First-principles data

V4PS8 in F-43m, In substituting for V, 1 in 8 | GGA-PBEsol | energy of substitution: 1.90 eV
SnCdGe$_{2}$O$_{6}$ in C2/c, (001) facet, 10.5-Å-thick slab | HISS | VBM depth below vacuum: 6.52 eV
L12 SnPd$_{3}$ in Pm$\bar{3}$m, molybdenum on the tin site, substitution level 1/8 | optB88-vdW (remark: doubtful: it includes the strain energy of another functional's geometry) | energy of substitution: 2.20 eV
Ni6InSb in P-6m2 | PBEsol+DMFT | largest persistent d-electron local moment in the paramagnet: 0.111 μB | max. instantaneous d moment: 0.987 μB
Ni$_{5}$Pd$_{2}$Fe in I4/mmm, neutral iron vacancy, 32-atom cell, μ$_{i}$ = μ$_{i}$(pure element) | MACE-MPA-0 (machine-learned potential) | energy of formation: 2.03 eV
Zn$_{2}$PdTi in F$\bar{4}$3m, (110) facet, 10.8-Å-thick slab | HSE | calculated band-gap energy: 0.00 eV
GaO (gallium monoxide), (110)-cut slab, approximately 9 Å thick | r²SCAN | work function φ: 5.28 eV
Ru$_{2}$HfGe in Fm$\bar{3}$m, (110) facet, 8.8-Å-thick slab | HSE12s | near-Fermi-level density of states (DOS, window half-width ≈ 0.2 eV): 0.302 states/eV per atom
ReWS$_{4}$, 2D sheet | LDA (remark: doubtful: it includes the strain energy of another functional's geometry) | formation energy per atom: -0.68 eV/atom
CdI2-type titanium ditelluride | r2SCAN+D3(BJ) | near-Fermi-level density of states (DOS, window half-width ≈ 0.4 eV): 0.453 states/eV per atom
Cu4Cd2SiGeSe4Te4 in P1 | HSE | calculated band-gap energy: 1.02 eV
TaLaCa$_{2}$O$_{6}$ in R$\bar{3}$, zirconium on the tantalum site, substitution level 1/7 | HSE | energy of substitution: 2.38 eV
IrPbNaH$_{6}$ in F$\bar{4}$3m, (110) facet, 10.4-Å-thick slab | r²SCAN | electron affinity: 2.61 eV
Al$_{3}$Cu$_{4}$Ag in P3m1, (11$\bar{2}$0) facet, 4.1-Å-thick slab | r²SCAN | mean NN distance: 2.480 angstrom | slab thickness between the outermost nuclei: 2.906 angstrom | shortest nearest-neighbor distance: 2.313 angstrom
BiNbO$_{4}$ (bismuth niobate) in I4$_{1}$/a, neutral niobium vacancy, simulation box of 24 atoms | TM | net spin magnetization integrated over the cell: 0.998 μB | largest local magnetic moment (spin contribution): 0.086 μB
Al$_{2}$NP in Cm, (010) facet, 6.9-Å-thick slab | HSE | calculated E$_{g}$^dir: 2.640 eV
MoMnIr2 in P4/mmm, neutral Mo vacancy, 32-atom cell, from the pure elements | PET-OMat-S (machine-learned potential) | energy of formation: 2.21 eV
Zr in Fm-3m, neutral Zr interstitial, 27-atom cell, from the pure elements | r2SCAN+SOC (remark: doubtful: it includes the strain energy of another functional's geometry) | energy of formation: 3.86 eV
TiPt12Sn3 in P4/mmm, In substituting for Sn (site 1 of 2), 1 in 6 | r²SCAN | a: 3.994 angstrom | unit-cell edge length c: 16.03 angstrom | mean dopant-site bond length (CN = 12): 2.841 angstrom | relative change in volume per atom: -0.152 %
In$_{4}$Co in Pm$\bar{3}$m | rVV10 | V/N: 25.6 Å³/atom
MnCrV$_{4}$ in P4/mmm, (110) facet, 4.1-Å-thick slab | GGA-PBEsol | work function φ: 4.66 eV
Zn$_{6}$AgCuMg in Cm | HSE (remark: doubtful: it includes the strain energy of another functional's geometry) | formation energy per atom: -0.02 eV/atom
calcium metagermanate perovskite in Pnma, selenium on the oxygen site (4-fold site), substitution level 1/24 | B1WC | calculated maximum gap around the Fermi energy: 2.493 eV | calculated energy gap between occupied and unoccupied states: 2.493 eV
Ag$_{5}$PtNi$_{2}$ in Cmmm | r²SCAN | crystal density: 11.57 g/cm³ | mean NN distance: 2.710 angstrom | a: 7.760 angstrom | lattice constant b: 8.091 angstrom | unit-cell edge length c: 3.894 angstrom | average distance from Pt to its 12 nearest neighbors: 2.762 angstrom